Ni<sub>3</sub>O<sub>4</sub> spinel (under biaxial strain of +1% in the (001) plane) was studied in GGA-PBEsol, where its min. optical phonon freq. at Γ (imag. as negative) equals 171.7 cm^-1.
TiAl (P4/nmm) (-0.5% uniaxial strain along [100]) was studied in r2SCAN meta-GGA, where its average volume per atom equals 16.3 Å3/atom.